Calculations on RbK2LaBr6 (R3, rhombohedral) (lattice fixed to that of RbK2LaI6) with r2SCAN yield an avg. NN distance rNN of 3.161 Å and a mean bond length between the Br site and its 4 nearest neighbours of 3.490 Å. Calculations on zinc-blende ZnSe (F-43m, cubic) (uniaxial ε_[110] = +4.5%, ε⊥ = 0) with r2SCAN yield an avg. NN distance rNN of 2.474 Å, a shortest center-to-vertex distance in the Zn coordination polyhedron of 2.474 Å and a maximum distance from Zn to its first-shell neighbors of 2.507 Å. Calculations on ordered In0.75Al0.25P0.75As0.25 (Amm2, orthorhombic) (lattice fixed to that of Ga3AlP3As) with HSE06 yield an avg. NN distance rNN of 2.339 Å and a mean bond length between the In site and its 4 nearest neighbours of 2.422 Å. With PBEsol, we obtain for Ga3NP2 (Imm2, orthorhombic) (+1.6% (001) biaxial strain, out-of-plane dimension fixed) an avg. NN distance rNN of 2.117 Å, a shortest center-to-vertex distance in the Ga coordination polyhedron of 1.974 Å and a maximum distance from Ga to its first-shell neighbors of 2.367 Å. With r2SCAN, we obtain for SnB2ZrS3O3 (P1, triclinic) (lattice fixed to that of PbB2ZrS3O3) an avg. NN distance rNN of 1.690 Å and a mean bond length between the Sn site and its 6 nearest neighbours of 2.939 Å. With PBEsol, we obtain for HfTa3Rh4 (Cm, monoclinic) (+1.6% (001) biaxial strain, out-of-plane dimension fixed) an avg. NN distance rNN of 2.627 Å, a shortest center-to-vertex distance in the Rh coordination polyhedron of 2.608 Å and a maximum distance from Rh to its first-shell neighbors of 3.273 Å. Calculations on KSrBiI6 (P312, trigonal) (lattice fixed to that of KCaBiI6) with r2SCAN yield an avg. NN distance rNN of 3.150 Å and a mean bond length between the Sr site and its 6 nearest neighbours of 3.247 Å. With PBEsol, we obtain for GeSi2C3 (Cm, monoclinic) (+2% (001) biaxial strain, out-of-plane dimension fixed) an avg. NN distance rNN of 1.785 Å, a shortest center-to-vertex distance in the Si coordination polyhedron of 1.938 Å and a maximum distance from Si to its first-shell neighbors of 1.964 Å. With r2SCAN, we obtain for ordered Ba0.5Sr0.5Ag2 (Immm, orthorhombic) (lattice fixed to that of BaSrCu4) an avg. NN distance rNN of 2.721 Å and a mean bond length between the Ag site and its 3 nearest neighbours of 2.506 Å. Calculations on Ag3Al (Cmmm, orthorhombic) (lattice fixed to that of Zn3Al) with r2SCAN yield an avg. NN distance rNN of 2.708 Å and a mean bond length between the Ag site and its 12 nearest neighbours of 2.760 Å. With r2SCAN, we obtain for CuAlTe2 (R3m, rhombohedral) (uniaxial ε_[1-100] = +4.5%, ε⊥ = 0) an avg. NN distance rNN of 2.600 Å, a shortest center-to-vertex distance in the Cu coordination polyhedron of 2.582 Å and a maximum distance from Cu to its first-shell neighbors of 2.719 Å. With r2SCAN, we obtain for Ba2CdH6 (Fm-3m, cubic) (lattice fixed to that of Ba2MgH6) an avg. NN distance rNN of 2.179 Å and a mean bond length between the Cd site and its 6 nearest neighbours of 1.984 Å. Calculations on Cu2Au2Ag (C2/c, monoclinic) (+1.5% (001) biaxial strain, out-of-plane dimension fixed) with r2SCAN yield an avg. NN distance rNN of 2.706 Å, a shortest center-to-vertex distance in the Ag coordination polyhedron of 2.734 Å and a maximum distance from Ag to its first-shell neighbors of 2.904 Å. With r2SCAN, we obtain for Sr2CuZn (R3m) (+3.6% uniaxial strain along [11-20], other dimensions held) an avg. NN distance rNN of 2.875 Å, a shortest center-to-vertex distance in the Zn coordination polyhedron of 2.528 Å and a maximum distance from Zn to its first-shell neighbors of 2.576 Å. With r2SCAN+rVV10, we obtain for ordered Ga0.5Al1.5Se0.5Te2.5 (Pm, monoclinic) (lattice fixed to that of GaSb3SeTe5) an avg. NN distance rNN of 2.585 Å and a mean bond length between the Al site and its 6 nearest neighbours of 3.015 Å. With r2SCAN, we obtain for InGa2Al3As4Sb2 (Cm, monoclinic) (uniaxial ε_[100] = +3%, ε⊥ = 0) an avg. NN distance rNN of 2.538 Å, a shortest center-to-vertex distance in the Sb coordination polyhedron of 2.607 Å and a maximum distance from Sb to its first-shell neighbors of 2.817 Å. Calculations on B3As2Sb (Imm2, orthorhombic) (uniaxial ε_[010] = +3%, ε⊥ = 0) with PBEsol yield an avg. NN distance rNN of 2.125 Å, a shortest center-to-vertex distance in the B coordination polyhedron of 2.106 Å and a maximum distance from B to its first-shell neighbors of 2.297 Å. Calculations on BaLaNO (R3m, rhombohedral) (+1.5% (10-10) biaxial strain, out-of-plane dimension fixed) with HSE06 yield an avg. NN distance rNN of 2.600 Å, a shortest center-to-vertex distance in the O coordination polyhedron of 2.710 Å and a maximum distance from O to its first-shell neighbors of 2.786 Å. Calculations on AgIrS2 (R3m) (on the lattice of KIrS2) with r2SCAN yield an avg. NN distance rNN of 2.559 Å and a mean bond length between the Ag site and its 16 nearest neighbours of 3.537 Å. With HSE06, we obtain for Sn5CdS6 (C2/m, monoclinic) (lattice fixed to that of Pb5CdS6) an avg. NN distance rNN of 2.721 Å and a mean bond length between the Sn site and its 6 nearest neighbours of 2.982 Å. With r2SCAN, we obtain for Zn3Al (C2/m, monoclinic) (+2% (010) biaxial strain, out-of-plane dimension fixed) an avg. NN distance rNN of 2.686 Å, a shortest center-to-vertex distance in the Zn coordination polyhedron of 2.681 Å and a maximum distance from Zn to its first-shell neighbors of 2.917 Å. Calculations on ordered In0.4Al0.6P (I-4m2, tetragonal) (lattice fixed to that of In2Al3As5) with r2SCAN yield an avg. NN distance rNN of 2.502 Å and a mean bond length between the P site and its 4 nearest neighbours of 2.533 Å. Calculations on MgCu2VTe4 (I-42m, tetragonal) (lattice fixed to that of MgCu2SnTe4) with r2SCAN yield an avg. NN distance rNN of 2.668 Å and a mean bond length between the V site and its 4 nearest neighbours of 2.647 Å. With r2SCAN, we obtain for L10 CoPt (P4/mmm, tetragonal) (uniaxial ε_[110] = +2.4%, ε⊥ = 0) an avg. NN distance rNN of 2.656 Å, a shortest center-to-vertex distance in the Co coordination polyhedron of 2.656 Å and a maximum distance from Co to its first-shell neighbors of 2.706 Å.